First-principles data

- W2B (ditungsten boride) [I4/mcm], Ti_{W}, -2% biaxial strain in the (001) plane, 1/16 doping: GGA-PBE DOS within ~0.4 eV of EF 0.511 states/eV per atom
- CsCuCl2Br [Cmcm], (100)-oriented surface, 14.5 Å slab: GGA-PBEsol average distance from each atom to its closest neighbor 2.645 angstrom, film thickness t from the outermost nuclear positions 14.00 angstrom, shortest interatomic distance 2.288 angstrom